Simulation summary

a-InGaZnO$_{4}$ (low density, 5.53 g/cc), Zn atom (bonded to 4 O; 3.85 Å from the defect) at interstitial H (charge +1; as a hydroxyl; nearest metals In at 2.6 Å, Ga at 2.6 Å, In at 3.0 Å, Ga at 3.0 Å and Zn at 3.5 Å) by LAK on r²SCAN geometries (remark: such values missed their lab check; a learned potential made the glass; includes a lasting rearrangement of the glass; the sign means little, as η is near 1) -> C_Q (e²qQ/h) of ⁶⁷Zn -21.4 MHz